Computed values

r²SCAN run on hexagonal Hf2BSb (P6_3/mmc) finished: real part of the dielectric function at 633 nm = -3.2, optical dielectric constant (imaginary part, 633 nm) = 20
r²SCAN run on HfTa2Nb3 (P4/mmm) finished: real part of the dielectric function at 633 nm = -7.0, optical dielectric constant (imaginary part, 633 nm) = 12
r²SCAN run on tetragonal MoCrRh6 (P4/mmm) finished: real part of the dielectric function at 633 nm = -19, optical dielectric constant (imaginary part, 633 nm) = 49
r²SCAN run on RuIr3Ga4 (Pmmm) finished: real part of the dielectric function at 633 nm = 3.1, optical dielectric constant (imaginary part, 633 nm) = 16